First-principles data

Crystal & Space group & System & Theory & Calculated band gap E_g [eV] \\
\hline
gamma-H4NBr & P4/nmm & -0.75% uniaxial strain along [100] & MS2 & 5.1 \\